Computed values

formula; case; theory; remark; result
W(110) (clean surface); "reaction [C4H9S]* + ZrCl4 → Cl* + [C4H9S]ZrCl3* at a full inhibitor layer of butanethiol (bound by BuSH → C4H9S* + ½ H2; 6.1 per nm²), less one molecule per cell,, cell footprint 1.48 nm²"; r²SCAN+rVV10; "not checked against measurements; the reference layer relaxed to a lower form"; "reaction energy (from the separated reactants to the adsorbed products) -1.55 eV; reaction energy (from the separated reactants to the separated products) 1.65 eV"
amorphous HfO2 surface with an OH density of 6.7 nm⁻²; "reaction [C4H9S]* + Y(MeCp)3 → MeCp* + [C4H9S]Y(MeCp)2 (Y(MeCp)3 = tris(methylcyclopentadienyl)yttrium) at a full inhibitor layer of butanethiol (bound by BuSH + OH* → C4H9S* + H2O; 3.3 per nm²), less one molecule per cell,, cell footprint 1.19 nm²"; r²SCAN+rVV10; "not checked against measurements; one patch of a glass that a learned potential made; the separated products may be too high"; reaction energy (from the separated reactants to the separated products) 1.83 eV
pristine TiN(100); "reaction Y(MeCp)3 → C18H20Y* + H* (by C-H scission, with the H going to the surface's N; Y(MeCp)3 = tris(methylcyclopentadienyl)yttrium), cell footprint 1.16 nm²"; r²SCAN+rVV10; not checked against measurements; reaction energy (from the separated reactants to the adsorbed products) -0.34 eV
dimerized (100) face of Si0.5Ge0.5 (2×1 reconstruction, every dimer atom singly H-terminated); reaction Ge-H* + Ru(dmbd)(CO)3 → Ge-Ru(CO)3(dmbd·H)* (Ru(dmbd)(CO)3 = tricarbonyl(2,3-dimethylbutadiene)ruthenium), cell footprint 1.22 nm²; rev-vdW-DF2//r²SCAN+rVV10; "not checked against measurements; one random arrangement of the alloy"; reaction energy (from the separated reactants to the adsorbed products) -0.37 eV
c(2×2)-Cl phase on Cu(100), half a monolayer in the fourfold hollow sites; reaction MoO2Cl2 → MoO2Cl2 (which only trades Cl with the surface, and is left with no bond to it), cell footprint 1.01 nm²; RPBE//r²SCAN+rVV10; "not checked against measurements; a product has no bond to the surface, and might desorb"; reaction energy (from the separated reactants to the adsorbed products) 0.30 eV
bare Mo(110); "reaction MoO2Cl2 → MoO2Cl* + Cl* at a full inhibitor layer of (dimethylamino)dimethyl(3,3,3-trifluoropropyl)silane (bound by SiMe2(C2H4CF3)(NMe2) → SiC7H15NF3* + ½ H2; 2.0 per nm²), 1.54 nm² cell"; optB88-vdW//r²SCAN+rVV10; "not checked against measurements; other bonds change too; the inhibitors move aside, over an unknown barrier"; reaction energy (from the separated reactants to the adsorbed products) -4.63 eV
amorphous SiO2 surface with an OH density of 4.1 nm⁻²; "reaction C4H7O2* + H2O → nPrCOOH + OH* at a full inhibitor layer of butanoic acid (bound by nPrCOOH + OH* → C4H7O2* + H2O; 3.4 per nm²), cell footprint 1.45 nm²"; HSE06-D3(BJ)//r²SCAN+rVV10; "r2SCAN+rVV10 missed its lab check on layers' densities and losses; one patch of a glass that a learned potential made; the slab has a lower form"; "reaction energy (from the separated reactants to the adsorbed products) -0.77 eV; reaction energy (from the separated reactants to the separated products) 0.37 eV; reaction energy (from the separated reactants to the separated products, with the surface annealed) 0.17 eV; desorption energy of the gaseous product 1.14 eV"
amorphous MoO3 with 4.1 OH per nm² (a model of molybdenum's native oxide); "reaction Ru(EtCp)2 → C14H17Ru* + H* (by C-H scission; Ru(EtCp)2 = bis(ethylcyclopentadienyl)ruthenium) at a full inhibitor layer of butylphosphonic acid (bound by BuPO3H2 + OH* → PC4H10O3* + H2O; 3.4 per nm²), 1.46 nm² cell"; HSE06-D3(BJ)//r²SCAN+rVV10; "not checked against measurements; one patch of a glass that a learned potential made"; reaction energy (from the separated reactants to the adsorbed products) 0.38 eV
Si(100)-2×1 fully covered by H–Si–Si–OH dimers with the same orientation along the row; "reaction O-H* + MoCl5 → O-MoCl4* + HCl at a full inhibitor layer of (dimethylamino)trimethylsilane (bound by SiMe3(NMe2) + H* → SiC3H9* + C2H7N; 3.4 per nm²), less one molecule per cell,, cell footprint 1.18 nm²"; rev-vdW-DF2//r²SCAN+rVV10; not checked against measurements; "reaction energy (from the separated reactants to the adsorbed products) -0.84 eV; reaction energy (from the separated reactants to the separated products) -0.56 eV"
Co(0001) (clean surface); "reaction HfCl4 → HfCl3* + Cl* at a full inhibitor layer of trimethoxy(propyl)silane (bound by Si(nPr)(OMe)3 → SiC6H15O3* + ½ H2; 1.4 per nm²), cell footprint 1.47 nm²"; r²SCAN+rVV10; not checked against measurements; reaction energy (from the separated reactants to the adsorbed products) -1.66 eV
Ru(0001) (clean surface); "reaction HfCl4 → HfCl3* + Cl* at a full inhibitor layer of (dimethylamino)dimethyl(octyl)silane (bound by SiMe2(nOct)(NMe2) → SiC12H28N* + ½ H2; 1.9 per nm²), less one molecule per cell,, cell footprint 1.57 nm²"; rev-vdW-DF2//r²SCAN+rVV10; "not checked against measurements; the inhibitors move aside, over an unknown barrier; the reference layer relaxed to a lower form"; reaction energy (from the separated reactants to the adsorbed products) -2.38 eV
bare C54 TiSi2(001) surface; "reaction C4H9S* → C4H9* + S* at a full inhibitor layer of butanethiol (bound by BuSH → C4H9S* + H*; 5.1 per nm²), cell footprint 1.57 nm²"; RPBE//r²SCAN+rVV10; "r2SCAN+rVV10 missed its lab check on layers' densities and losses; the products may lie far above their lowest places; the slab has a lower form"; reaction energy (to the adsorbed products) 0.52 eV
amorphous InGaZnO4 surface with an OH density of 6.9 nm⁻²; "reaction O-H* + Ru(EtCp)2 → O-Ru(EtCp)* + EtCpH (Ru(EtCp)2 = bis(ethylcyclopentadienyl)ruthenium) at a full inhibitor layer of aniline (bound by aniline + OH* → C6H6N* + H2O; 4.3 per nm²), cell footprint 1.16 nm²"; rev-vdW-DF2//r²SCAN+rVV10; "not checked against measurements; one patch of a glass that a learned potential made; the slab has a lower form"; "reaction energy (from the separated reactants to the adsorbed products) 3.19 eV; reaction energy (from the separated reactants to the separated products) 2.78 eV"
F-terminated amorphous Al2O3 (7.2 F nm⁻²); reaction Ru(EtCp)2 → Ru(EtCp)* + EtCp* (Ru(EtCp)2 = bis(ethylcyclopentadienyl)ruthenium), cell footprint 1.11 nm²; r²SCAN+rVV10; "not checked against measurements; one patch of a glass that a learned potential made; the slab has a lower form"; reaction energy (from the separated reactants to the adsorbed products) 1.83 eV
bare WC(0001), ending in W; reaction MoF6 → MoF4* + F* + F* (in which further bonds part too), 0.88 nm² cell; rev-vdW-DF2//r²SCAN+rVV10; "not checked against measurements; other bonds change too"; reaction energy (from the separated reactants to the adsorbed products, with the surface annealed) -4.89 eV
amorphous Si3N4 with 4.3 NH2 and 4.3 NH per nm², carrying the product of N-H* + Ru(cymene)(chd) → N-Ru(cymene)(chd·H)*; reaction Ru(cymene)(chd·H)* + H2 → Ru(chd·H)(H2)* + cymene (with the co-reactant's H-H bond parted), 1.16 nm² cell; r²SCAN+rVV10; "not checked against measurements; its edge-sharing tetrahedra may be unusually reactive; one patch of a glass that a learned potential made; the reference surface relaxed to a lower form; the slab has a lower form; the surface rearranged as it relaxed"; "reaction energy (from the separated reactants to the adsorbed products) -0.51 eV; reaction energy (from the separated reactants to the separated products) 0.29 eV; desorption energy of the gaseous product 0.79 eV"